{"compound": "tetragonal MnFePd", "space_group": "I4mm", "method": "GGA-PBEsol", "remark": "not the ground state", "mass density [g/cm^3]": 9.025, "mean nearest-neighbour (NN) spacing [Å]": 2.595, "lattice parameter a [Å]": 2.739, "c-axis lattice parameter [Å]": 10.65, "mean distance d_avg of the 12 nearest atoms from the Pd site [Å]": 2.682}
{"compound": "orthorhombic Hf2CoN", "space_group": "Cmcm", "method": "r²SCAN", "mass density [g/cm^3]": 12.95, "mean nearest-neighbour (NN) spacing [Å]": 2.322, "lattice parameter a [Å]": 3.129, "unit cell dimension b [Å]": 15.79, "c-axis lattice parameter [Å]": 4.464, "mean distance d_avg of the 2 nearest atoms from the Co site [Å]": 2.551}
{"compound": "trigonal HgMgSe2", "space_group": "P3m1", "method": "r²SCAN", "mass density [g/cm^3]": 5.689, "mean nearest-neighbour (NN) spacing [Å]": 2.615, "lattice parameter a [Å]": 4.301, "c-axis lattice parameter [Å]": 13.95, "mean distance d_avg of the 4 nearest atoms from the Mg site [Å]": 2.594}
{"compound": "orthorhombic Zr4N4At3Br", "space_group": "Fmm2", "method": "r2SCAN+D3(BJ)", "mass density [g/cm^3]": 6.338, "mean nearest-neighbour (NN) spacing [Å]": 2.423, "lattice parameter a [Å]": 7.492, "unit cell dimension b [Å]": 8.202, "c-axis lattice parameter [Å]": 19.29, "mean distance d_avg of the 4 nearest atoms from the Zr site [Å]": 2.154}